DFT results

CrGa2TeO8 [Cmmm], -1.2% (001) biaxial strain; DFT-r2SCAN; maximum first-shell bond length around gallium: 1.990 Å; strain perpendicular to the (001) plane: 0.761 %
In2Ga2B2AsSb5 [Pmm2], under 1.5 GPa pressure; DFT-r2SCAN; maximum first-shell bond length around gallium: 2.613 Å; volume change: -2.461 %
GaCl3 [P-1]; r2SCAN+D3(BJ); maximum first-shell bond length around gallium: 2.302 Å
AlGa3PAs3 [Pmm2]; DFT-HSE06; maximum first-shell bond length around gallium: 2.462 Å
Sc2GaN3 [Cmcm], -1.5% (100) biaxial strain; DFT-r2SCAN; maximum first-shell bond length around gallium: 2.220 Å; strain perpendicular to the (100) plane: 1.694 %
InGa5Al2As8 [C2], at 4.5 GPa; DFT-HSE06; maximum first-shell bond length around gallium: 2.439 Å; volume change: -5.452 %
Ga3B3As4Bi2 [P3m1], +4.5% uniaxial strain along [11-20], other dimensions held; DFT-r2SCAN (remark: doubtful: the result may have an error that comes from the set-up or the analysis); maximum first-shell bond length around gallium: 2.468 Å
ordered Ag2In0.5Ga0.5 [Cmcm], -1.5% (100) biaxial strain; DFT-r2SCAN; maximum first-shell bond length around gallium: 2.900 Å; strain perpendicular to the (100) plane: 1.188 %
Al3Ga3N5P [Pmm2], uniaxial strain ε = -0.5% along [010]; DFT-r2SCAN; maximum first-shell bond length around gallium: 1.988 Å; average transverse strain: 0.147 %
Sr3Ga2As4 [C2/c], -1.6% biaxial strain in the (100) plane; DFT-HSE06; maximum first-shell bond length around gallium: 2.533 Å; strain perpendicular to the (100) plane: 1.004 %
GaSr2P2O8F2 [P21/c], +1.5% (001) biaxial strain; DFT-r2SCAN; maximum first-shell bond length around gallium: 1.984 Å; strain perpendicular to the (001) plane: -1.217 %
Ga3Sc2 [Immm], +0.5% (100) biaxial strain; DFT-r2SCAN; maximum first-shell bond length around gallium: 2.536 Å; strain perpendicular to the (100) plane: -0.331 %
AlGaZn2La [Imm2], under 8 GPa pressure; DFT-r2SCAN; maximum first-shell bond length around gallium: 2.538 Å; volume change: -7.976 %
TaGaSrO5 [C2/c], uniaxial strain ε = +0.75% along [010]; DFT-HSE06; maximum first-shell bond length around gallium: 1.848 Å; average transverse strain: -0.224 %
GaAlPd2Mg6 [Pmm2], uniaxial strain ε = -0.5% along [010]; DFT-r2SCAN; maximum first-shell bond length around gallium: 3.001 Å; average transverse strain: 0.103 %
Ga4AgCuAs2Te4 [C222]; DFT-HSE06; maximum first-shell bond length around gallium: 2.641 Å
Ga2CuHf [Cmcm], under 8 GPa pressure; DFT-r2SCAN; maximum first-shell bond length around gallium: 3.180 Å; volume change: -5.339 %
In3Al3Ga4P4Sb6 [Cm], under 6 GPa pressure; DFT-HSE06; maximum first-shell bond length around gallium: 2.561 Å; volume change: -7.922 %
GaIn2Zn2Ge [P1], -1.6% (001) biaxial strain; DFT-r2SCAN; maximum first-shell bond length around gallium: 2.726 Å; strain perpendicular to the (001) plane: 1.154 %
YGa [Cmcm], -2% uniaxial strain along [100]; DFT-r2SCAN; maximum first-shell bond length around gallium: 2.607 Å; average transverse strain: 0.561 %
AgGaTe2 [Amm2], -2.4% uniaxial strain along [010]; DFT-r2SCAN; maximum first-shell bond length around gallium: 2.887 Å; average transverse strain: 0.860 %
GaAlSc6O2 [Fmmm]; DFT-r2SCAN; maximum first-shell bond length around gallium: 3.283 Å
GaAl3P2As2 [Amm2], -2.4% biaxial strain in the (010) plane; DFT-HSE06; maximum first-shell bond length around gallium: 2.431 Å; strain perpendicular to the (010) plane: 1.555 %
Sc3Pt2Ga [Immm], -1% biaxial strain in the (010) plane; DFT-r2SCAN; maximum first-shell bond length around gallium: 3.517 Å; strain perpendicular to the (010) plane: 1.197 %